{"formula": "V3Nb2Si4", "sg": "P2_1/c, No. 14", "case": "(011) facet", "xc": "r²SCAN", "work function [eV]": 4.1}